Simulation summary

With PBEsol, we obtain for a neutral Hf vacancy in Hf2Sb (I4/mmm) a vacancy-induced change in total magnetic moment of 0.00 μ_B.
With r2SCAN, we obtain for a neutral vacant Al site in Hf5Al2N3 (R-3m) a vacancy-induced change in total magnetic moment of 0.00 μ_B.
With r2SCAN+rVV10, we obtain for a neutral vacant S site in Mg2Sr3Li4Sb2S4 (P-3m1) a vacancy-induced change in total magnetic moment of 0.00 μ_B.
Calculations on a neutral O vacancy in Ag2Ir2O7 (Fd-3m) with r2SCAN yield a vacancy-induced change in total magnetic moment of -5.23 μ_B.
Calculations on a neutral Pd vacancy in Pd5Tl3 (Pmma) with r2SCAN yield a vacancy-induced change in total magnetic moment of 0.00 μ_B.
Calculations on a neutral In vacancy in Ca3IrIn5 (P-62m) with r2SCAN yield a vacancy-induced change in total magnetic moment of 0.00 μ_B.
Calculations on a neutral vacant Mo site in MoLaS3 (R-3) with r2SCAN yield a vacancy-induced change in total magnetic moment of 0.00 μ_B.
Calculations on a neutral vacant O site in V6Al4MgLiO16 (R-3m) with r2SCAN yield a vacancy-induced change in total magnetic moment of 0.39 μ_B.
Calculations on a neutral vacant Zn site in ZnKHTe (P6_3mc) with r2SCAN+rVV10 yield a vacancy-induced change in total magnetic moment of 0.00 μ_B.
Calculations on a neutral vacant O site in Ir2La5O12 (C2/m) with r2SCAN yield a vacancy-induced change in total magnetic moment of 0.00 μ_B.
Calculations on a neutral O vacancy in Cd2ScTaO6 (P21/c) with r2SCAN yield a vacancy-induced change in total magnetic moment of 0.00 μ_B.
Calculations on a neutral vacant O site in Co3BiC9O9 (P6_3mc) with r2SCAN+rVV10 yield a vacancy-induced change in total magnetic moment of 0.00 μ_B.
Calculations on a neutral vacant Zn site in ZnK4Se3 (P2_1/m) with r2SCAN+rVV10 yield a vacancy-induced change in total magnetic moment of 0.00 μ_B.
Calculations on a neutral Ca vacancy in Ca8Au3Si12 (Cmmm) with r2SCAN yield a vacancy-induced change in total magnetic moment of 0.00 μ_B.
Calculations on a neutral Se vacancy in Sr2La2SiTe2Se (R-3m) with r2SCAN+rVV10 yield a vacancy-induced change in total magnetic moment of 1 μ_B.
With r2SCAN, we obtain for a neutral vacant O site in Ru4Tl4O13 (R-3m) a vacancy-induced change in total magnetic moment of 2.28 μ_B.
With r2SCAN, we obtain for a neutral Si vacancy in V2SiO4 (Imma) a vacancy-induced change in total magnetic moment of 1.53 μ_B.
With r2SCAN+U, we obtain for a neutral vacant O site in lithium nickelate (C2/m) a vacancy-induced change in total magnetic moment of 2 μ_B.
With r2SCAN, we obtain for a neutral vacant Pt site in Au3Pt2Ba (P6/mmm) a vacancy-induced change in total magnetic moment of 0.00 μ_B.
Calculations on a neutral vacant O site in Mn6Sr5NaO18 (P6_3/mcm) with r2SCAN yield a vacancy-induced change in total magnetic moment of 0.00 μ_B.
With r2SCAN, we obtain for a neutral vacant N site in TiSi2N4 (R-3m) a vacancy-induced change in total magnetic moment of 0.00 μ_B.
Calculations on a neutral vacant Sc site in L12 Pt3Sc (Pm-3m) with r2SCAN yield a vacancy-induced change in total magnetic moment of 0.00 μ_B.
Calculations on a neutral Mo vacancy in MoO(OH) (Pnma) with r2SCAN+U yield a vacancy-induced change in total magnetic moment of 0.00 μ_B.
With r2SCAN, we obtain for a neutral vacant N site in Ti3HfN4 (Cmmm) a vacancy-induced change in total magnetic moment of 0.00 μ_B.
Calculations on a neutral O vacancy in Ag3SiO4 (R3c) with r2SCAN yield a vacancy-induced change in total magnetic moment of -1.03 μ_B.
With r2SCAN, we obtain for a neutral O vacancy in Ra2ZrTaO6 (R-3m) a vacancy-induced change in total magnetic moment of 0.00 μ_B.
With r2SCAN, we obtain for a neutral vacant Zn site in Ti2ZnN3 (R3m) a vacancy-induced change in total magnetic moment of 0.00 μ_B.
Calculations on a neutral vacant Sc site in X2-scandium oxyorthosilicate with r2SCAN yield a vacancy-induced change in total magnetic moment of 1 μ_B.
With r2SCAN+rVV10, we obtain for a neutral vacant Te site in Zn4Ca4As2Te3Se2 (P-3m1) a vacancy-induced change in total magnetic moment of 0.91 μ_B.
With r2SCAN, we obtain for a neutral vacant O site in PtKO3 (Pn-3) a vacancy-induced change in total magnetic moment of -0.84 μ_B.
With r2SCAN, we obtain for a neutral vacant Se site in PtPdSe2 (P4_2/m) a vacancy-induced change in total magnetic moment of 0.00 μ_B.
Calculations on a neutral Zn vacancy in K2ZnSe2 (Ibam) with r2SCAN yield a vacancy-induced change in total magnetic moment of 0.00 μ_B.